Simulation summary

When a nitrogen–strontium defect pair (N_O–Sr_Hf) in ferroelectric orthorhombic hafnium dioxide (charge 0, spin 1/2, on the O site with 3 Hf at a mean 2.10 Å, about C1 symmetry, nucleus: Sr with 7 O at 2.34 to 2.92 Å and 1 N at 2.71 Å, part of the defect, 2.71 Å from the atom with the most spin) is calculated with DFT-HSE06 (remark: the electron may be partly the host's own), the quadrupole coupling eQVzz/h of ⁸⁷Sr is 84.9 MHz, the field-gradient asymmetry η is 0.83, the net spin on the atom (in its Voronoi cell) is 0.002 electrons and the net d spin on the atom (in its PAW sphere) is 0.001 electrons.
We ran r2SCAN+rVV10 on polar orthorhombic (Pca21) HfO2 with Sc on 6.25% of the cation sites and compensating vacancies on 1.56% of the O sites ((001) film at +3% biaxial strain, one quasi-random Hf30Sc2O63 cell, uniform polarization reversal with oxygen crossing the cation planes, through Pbcm) and found that its volume per cation site (at the transition state) is 33.38 Å³ and its computed band gap (at the transition state) is 3.43 eV.
When the pre-reaction complex of the gas-phase protolysis In(CH3)F2 + HF → InF3 + CH4 (multiplicity = 1) is calculated with r2SCAN-D4//ωB97X-D3(BJ) (remark: not checked against measurements), the enthalpy at 298 K relative to the separated reactants is -69.3 kJ/mol.
We ran HISS on Au on Si's site next to interstitial Cr in diamond cubic Si (Fd-3m) (net spin 2 μB at charge +1 and 3 μB at charge 0) (remark: may be a broken-symmetry spin state) and found that its mass-weighted displacement ΔQ between the charge states (+1/0) is 0.96 amu^½ Å and its largest displacement of an atom between the charge states (+1/0) is 0.05 Å.
We ran DFT-PBEsol on the band of the symmetric N-C stretch of CH3 bonded to N (mixed with the bend of OH bonded to two Al; rock of CH3 bonded to N; one mode per cell) at the reacting site after the step O-H* + SiMe2(NMe2)2 → O-SiMe2(NMe2)* + HNMe2 on α-Al2O3(0001) (hydroxylated, bridging OH: 15.3 nm⁻²) (computational cell 1.4 nm² in area) (remark: not checked against measurements; the product may have lower forms) and found that its infrared intensity (per cell, field normal to the surface) is 25 km/mol.
We ran LAK on r2SCAN geometries on an O atom (bonded to 2 In and 2 Zn at 1.91 to 2.19 Å) in amorphous indium zinc oxide with an atomic In:Zn ratio of 1:2 (defect-free, melt-quenched sample 3) (remark: such values missed their lab check; a learned potential made the glass) and found that its quadrupole coupling C_Q of ¹⁷O is 2.39 MHz.
When Mo at the coincidence interface of Ru(0001) with β-Si3N4(0001) (interfacial solute density of one atom per 1.58 nm², 25:3 surface cells in coincidence at 30°, Si3N4 side strained by 2.6% and 2.6%) is calculated with DFT-r2SCAN (remark: not checked against measurements; an idealized interface, with no sites tried inside the Si3N4; the fracture surfaces are metastable; includes a transfer of charge that parted faces wouldn't have), the free-surface segregation energy from a substitutional site in bulk Ru (negative if bound) (solute on the Si3N4 fracture surface) is 1.18 eV.
We ran r2SCAN on HSE06 geometries on a niobium–zinc defect pair (Nb_Sn–Zn_Sn) in tetragonal rutile tin(IV) oxide (charge +1, spin 1, about C1 symmetry, nucleus: O with 2 Sn at 2.15 to 2.17 Å and 1 Zn at 2.32 Å, with the most spin) (remark: in a test radical the isotropic part was over 25% off the all-electron value) and found that its isotropic ¹⁷O hyperfine coupling a is -49.5 MHz and its axial ¹⁷O hyperfine coupling b (A∥ = a + 2b) is -61.8 MHz.